When disilicon dinitride oxide [Cmc21] (sinoite structure, axes c < b < a, uniaxial tension along [010], other stresses relaxed) is calculated with r²SCAN, the length of the most stretched Si–N bond at 27.5% tensile strain is 1.953 Å, the length of the most stretched Si–N bond at 30% tensile strain is 2.009 Å, the length of the most stretched Si–N bond at 31.2% tensile strain is 2.049 Å, the length of the most stretched Si–N bond at 31.9% tensile strain is 2.086 Å and the length of the most stretched Si–N bond at 32.5% tensile strain is 2.104 Å.